Computed values

We ran rSCAN on Sr2HfSnO6 (P4/mbm) (remark: doubtful: it includes the strain energy of another functional's geometry) and found that its energy relative to the I4/m order is 7.646 meV/atom. When Sr2ZrTiO6 (P4/mcc) is calculated with HSE03 (remark: doubtful: it includes the strain energy of another functional's geometry), the energy relative to the I4/m order is 14.51 meV/atom. When Sr2HfTiO6 (P4/mcc) is calculated with rSCAN (remark: doubtful: it includes the strain energy of another functional's geometry), the energy relative to the I4/m order is 8.600 meV/atom.